First-principles data

Formula, Space group, System, Theory, Remark, Result
tetragonal BeMg₄Se₅, "I4̄, tetragonal", -, GLLB-SC, -, hole mass (harmonic mean over directions) 0.575 m_e
tetragonal NbVO₅, "P4/nmm, tetragonal", -, DFT (PBEsol), doubtful, hole mass (harmonic mean over directions) 2.032 m_e
Al6GaP4As3, R3m, +0.8% biaxial strain in the (0001) plane, DFT (PBEsol), -, "hole mass (harmonic mean over directions) 0.284 m_e; energy relative to the unstrained cell 1.447 meV/atom; mean in-plane stress, positive in tension 1.369 GPa"
beta-magnesium pyrovanadate, -, uniaxial strain ε = -1% along [010], r2SCAN+rVV10, doubtful: the cell isn't fully relaxed, "hole mass (harmonic mean over directions) 2.500 m_e; energy relative to the unstrained cell 0.458 meV/atom; uniaxial stress, positive in tension -1.020 GPa"
rhombohedral SnZr₂S₃Se₃, "R3, rhombohedral", -, r2SCAN+rVV10, -, hole mass (harmonic mean over directions) 0.364 m_e
cubic Sr₂UCdO₆, "Fm3̄m, cubic", -, SCAN+rVV10, doubtful, hole mass (harmonic mean over directions) 1.109 m_e
Ba3PbO4, Cmmm, -, r2SCAN meta-GGA, -, hole mass (harmonic mean over directions) 0.734 m_e
rhombohedral YCuS₂, "R3̄m, rhombohedral", -, DFT (PBEsol), -, hole mass (harmonic mean over directions) 0.563 m_e
cubic BeZn₃S₄, "P4̄3m, cubic", -, AK13, -, hole mass (harmonic mean over directions) 0.603 m_e
trigonal CoCu₃C₆N₆, "P3̄1m, trigonal", at the lattice parameters of CoAg₃C₆N₆, DFT (PBEsol), doubtful: two programs disagree under PBEsol, hole mass (harmonic mean over directions) 1.994 m_e
triclinic C₆H₁₂N₂PdS₄, "P1̄, triclinic", P = 3 GPa, r2SCAN+rVV10, -, hole mass (harmonic mean over directions) 2.213 m_e
La3YLu2O9, P3m1, -, MS-PBEl, doubtful, hole mass (harmonic mean over directions) 4.019 m_e
monoclinic HfGeN₂O, "Cc, monoclinic", under biaxial strain of -0.5% in the (001) plane, r2SCAN meta-GGA, doubtful, hole mass (harmonic mean over directions) 3.079 m_e
rhombohedral zinc aluminum selenide (ZnAl₂Se₄), "R3̄m, rhombohedral", under biaxial strain of +2% in the (0001) plane, rev-vdW-DF2, -, "hole mass (harmonic mean over directions) 0.717 m_e; energy relative to the unstrained cell 6.590 meV/atom; mean in-plane stress, positive in tension 2.225 GPa"
rhombohedral hexalithium uranate (Li₆UO₆), "R3̄m, rhombohedral", under biaxial strain of +2% in the (0001) plane, TASK, doubtful, hole mass (harmonic mean over directions) 2.490 m_e
triclinic C₆H₄F₈N₂O₆, "P1̄, triclinic", uniaxial strain ε = -1.5% along [100], r2SCAN+rVV10, doubtful, hole mass (harmonic mean over directions) 4.691 m_e
ZnIn2Se4, P-42m, -, PBEsol+D3(BJ), -, hole mass (harmonic mean over directions) 0.263 m_e
cubic CaHfPb₂O₆, "F4̄3m, cubic", -, DFT-LDA, doubtful, hole mass (harmonic mean over directions) 1.464 m_e
tetragonal Pb₄CdTe₅, "I4/mmm, tetragonal", under biaxial strain of -1% in the (001) plane, DFT (PBEsol), doubtful: the gap is so narrow that the bands may be inverted, hole mass (harmonic mean over directions) 0.145 m_e
orthorhombic carbon disulfide (CS₂), "Pbcn, orthorhombic", -, vdW-DF3-opt2, doubtful, hole mass (harmonic mean over directions) 1.454 m_e
orthorhombic C₃H₇NO₂Te, "P2₁2₁2₁, orthorhombic", -, HSE06+D3(BJ), doubtful, hole mass (harmonic mean over directions) 5.747 m_e
tetragonal LiCu₂SbS₄, "I4̄2m, tetragonal", -, N12, -, hole mass (harmonic mean over directions) 0.438 m_e
hexagonal Na₂NbVS₄, "P6̄m2, hexagonal", -, DFT-LDA, -, hole mass (harmonic mean over directions) 0.861 m_e; shear modulus (Hill average) 57.42 GPa; Young's modulus (Hill average) 142.1 GPa; elastic constant C11 180.3 GPa; elastic constant C12 56.07 GPa
NaCaAs, F-43m, -, PBEsol+D3, doubtful, hole mass (harmonic mean over directions) 2.795 m_e